DFT results

At the DFT-r2SCAN level, MoRuN (I-4m2) (at 4 GPa) shows a ΔV/V of -1.443 %.